Computed values

r2SCAN+rVV10+SOC predicts that the neutral V(N) defect (site 3 of 5) in Al4 As1 Ga2 N5 (space group Cm) (relative to the pure elements, supercell of 24 atoms) (remark: doubtful: it includes the strain energy of another functional's geometry) has a defect formation energy of 2.78 eV.
N12 predicts that a neutral Al-on-Zn antisite in Ag3Zn3Al (space group P63/m) (28-atom cell, from the pure elements) (remark: doubtful: it includes the strain energy of another functional's geometry) has a defect formation energy of 0.15 eV.
PET-OMat-S (machine-learned potential) predicts that a neutral H interstitial in In2Ga2P3As (space group R3m) (48-atom cell, from the pure elements) has a defect formation energy of 0.84 eV.
hybrid DFT (HSE06) predicts that the neutral H(i) defect in Ba1 La2 Pt1 (space group R-3m) (relative to the pure elements, supercell of 28 atoms) (remark: doubtful: it includes the strain energy of another functional's geometry) has a defect formation energy of -0.91 eV.
DFT (PBEsol) gives a neutral In vacancy in Pd2Au3In (space group Fddd) (36-atom cell, from the pure elements) a defect formation energy of 2.31 eV.
PET-OMat-S (machine-learned potential) gives the neutral Sb(Pt) defect in half-Heusler YbPtSb (relative to the pure elements, supercell of 24 atoms) a defect formation energy of 5.08 eV.
DFT (r2SCAN) gives the neutral Ag(Ba) defect in Ag1 Au1 Ba2 Sb2 (space group P-6m2) (relative to the pure elements, supercell of 24 atoms) a defect formation energy of 4.03 eV.
PET-OMat-S (machine-learned potential) predicts that the neutral Ag(Pd) defect (site 4 of 4) in Ag2 Pd9 Pt1 (space group P4/mmm) (relative to the pure elements, supercell of 24 atoms) has a defect formation energy of -0.03 eV.
hybrid DFT (HSE06) predicts that the neutral V(Mn) defect in Mn2 O6 Ti1 (space group P-31m) (relative to the pure elements, supercell of 27 atoms) (remark: not the ground state; doubtful: it includes the strain energy of another functional's geometry) has a defect formation energy of 10.99 eV.
DFT (r2SCAN) gives the neutral C(Si) defect (site 2 of 7) in C1 Si7 Sn8 (space group Cm) (relative to the pure elements, supercell of 48 atoms) (remark: doubtful: it includes the strain energy of another functional's geometry) a defect formation energy of 1.86 eV.
MACE-MPA-0 (machine-learned potential) predicts that the neutral V(Te) defect (next to 3 In) in Ag1 I1 In2 Te3 (space group P1) (relative to the pure elements, supercell of 28 atoms) has a defect formation energy of 1.69 eV.
DFT (PBEsol) gives the neutral V(Sr) defect in a sheet of Cl2 O4 Sr1 (relative to the pure elements, supercell of 28 atoms) a defect formation energy of 8.01 eV.